trigonal RaPdPoO6 in P312
functional: r²SCAN + spin-orbit coupling
spin-orbit-induced spin splitting in the valence band: 92 meV
conduction-band spin splitting Δc: 57 meV

monoclinic Na2CaCeSe4 in P2/m
functional: r²SCAN + spin-orbit coupling
spin-orbit-induced spin splitting in the valence band: 0.00 meV
VB spin-splitting coefficient α: 0.00 eV Å
conduction-band spin splitting Δc: 0.00 meV
conduction-band spin-splitting constant α: 0.00 eV Å

NaAgGeF6 in P-31c
functional: r²SCAN + spin-orbit coupling
spin-orbit-induced spin splitting in the valence band: 0.00 meV
VB spin-splitting coefficient α: 0.00 eV Å
conduction-band spin splitting Δc: 0.00 meV
conduction-band spin-splitting constant α: 0.00 eV Å

rhombohedral Rb3Y3SnS8 in R-3m
functional: r²SCAN + spin-orbit coupling
spin-orbit-induced spin splitting in the valence band: 0.00 meV
VB spin-splitting coefficient α: 0.00 eV Å
conduction-band spin splitting Δc: 0.00 meV
conduction-band spin-splitting constant α: 0.00 eV Å

monoclinic C17H16HgO2S2 in P21
functional: r²SCAN + spin-orbit coupling
spin-orbit-induced spin splitting in the valence band: 2 meV
conduction-band spin splitting Δc: 0.00 meV

rhombohedral Cs2AgGa3F12 in R-3m
functional: r²SCAN + spin-orbit coupling
spin-orbit-induced spin splitting in the valence band: 0.00 meV
VB spin-splitting coefficient α: 0.00 eV Å
conduction-band spin splitting Δc: 0.00 meV
conduction-band spin-splitting constant α: 0.00 eV Å

rhombohedral SrCaY4S8 in R3m
functional: r²SCAN + spin-orbit coupling
spin-orbit-induced spin splitting in the valence band: 0.00 meV
conduction-band spin splitting Δc: 0.00 meV

cubic Ba2AlNbO6 in Fm-3m
functional: r²SCAN + spin-orbit coupling
spin-orbit-induced spin splitting in the valence band: 0.00 meV
VB spin-splitting coefficient α: 0.00 eV Å
CB split-off energy: 0.086 eV
conduction-band spin splitting Δc: 0.00 meV
conduction-band spin-splitting constant α: 0.00 eV Å

rhombohedral Cs2NaGa3F12 in R-3m
functional: r²SCAN + spin-orbit coupling
spin-orbit-induced spin splitting in the valence band: 0.00 meV
VB spin-splitting coefficient α: 0.00 eV Å
conduction-band spin splitting Δc: 0.00 meV
conduction-band spin-splitting constant α: 0.00 eV Å

SrZnPoO5 in C2/c
functional: r²SCAN + spin-orbit coupling
spin-orbit-induced spin splitting in the valence band: 0.00 meV
VB spin-splitting coefficient α: 0.00 eV Å
conduction-band spin splitting Δc: 0.00 meV
conduction-band spin-splitting constant α: 0.00 eV Å

monoclinic C7H3AgN2O2S in P21/c
functional: r²SCAN + spin-orbit coupling
spin-orbit-induced spin splitting in the valence band: 0.00 meV
VB spin-splitting coefficient α: 0.00 eV Å
conduction-band spin splitting Δc: 0.00 meV
conduction-band spin-splitting constant α: 0.00 eV Å

monoclinic C13H12O5 in P21
functional: r²SCAN + spin-orbit coupling
spin-orbit-induced spin splitting in the valence band: 0.00 meV
conduction-band spin splitting Δc: 0.00 meV